At the HSE06 level, Cl2 F4 Rb3 Rh1 [C2/m] shows a ΔE_f of -2.2 eV atom⁻¹. At the r2SCAN+SOC level, a neutral Au-on-In antisite in PdAu3Cu2In3 [P-62m] (27-atom cell) shows a mean density of states in a window of roughly ±0.4 eV centred on E_F of 0.321 states/eV per atom.